a shorted capacitor of polar (Pca21) ZrO2 (001) between N-ended WN(0001) electrodes, 8 cation planes thick, NiAs-type WN strained to fit the film, abrupt single-domain model, polarization counted from cubic fluorite by r2SCAN+rVV10 (remark: this method missed its lab check; the electrode is strained by up to 6.8%; an electrode reconstructed; includes any change in the interface's bonding) -> change in electron barrier height on polarisation reversal (pointing away from the electrode minus towards it) -2.09 eV, effective screening length -0.112 angstrom
ferroelectric o-phase (Pca21) ZrO2 (001) layer between two grounded Ti-terminated TiN (111) contacts, 8 cation planes thick, rock-salt TiN strained to fit the film, abrupt single-domain model, polarization counted from cubic fluorite, with 1/2 O added for each outermost cation at its top interface, at the bottom electrode by LDA on r2SCAN+rVV10 geometries (remark: the same calculation in r2SCAN+rVV10 missed its lab check; a band edge is near the Fermi level in r2SCAN+rVV10, so carriers may spill into the film; electrons in the film probably pin an interface's barrier; includes any change in the interface's bonding) -> change in electron barrier height on polarisation reversal (pointing away from the electrode minus towards it) 0.51 eV
a shorted capacitor of polar (Pca21) Hf0.5Zr0.5O2 (001) between W(110) electrodes, 8 cation planes thick, ordered alloy, bcc W strained to fit the film, abrupt single-domain model, polarization counted from cubic fluorite, with 1/2 H added for each outermost cation at its top interface, at the top electrode by TASK on r2SCAN+rVV10 geometries (remark: the same calculation in r2SCAN+rVV10 missed its lab check; includes any change in the interface's bonding) -> change in electron barrier height on polarisation reversal (pointing away from the electrode minus towards it) -0.10 eV
short-circuited capacitor of tetragonal P4mm PbTiO3(001) with Ru-terminated RuAl(001) electrodes, 16 cation planes thick, ending in TiO2 below and PbO above, CsCl-type RuAl strained to fit the film, abrupt single-domain model, at the bottom electrode by RPBE on r2SCAN+rVV10 geometries (remark: the same calculation in r2SCAN+rVV10 missed its lab check; the electrode is strained by up to 8.0%; carriers spilled into the film in r2SCAN+rVV10, so barriers and fields reflect a pinned band edge, not the interface; includes any change in the interface's bonding) -> change in electron barrier height on polarisation reversal (pointing away from the electrode minus towards it) 0.87 eV
wurtzite Al0.67Sc0.33N(0001) film sandwiched between two Mo(110) electrodes under short-circuit boundary conditions, 8 cation planes thick, ordered alloy with zigzag chains of the rarer cation, bcc Mo strained to fit the film, abrupt single-domain model, with Ta in place of the metal of the electrode's first plane at its top interface, at the bottom electrode by PBEsol on r2SCAN+rVV10 geometries (remark: the same calculation in r2SCAN+rVV10 missed its lab check; includes any change in the interface's bonding) -> change in electron barrier height on polarisation reversal (pointing away from the electrode minus towards it) -0.39 eV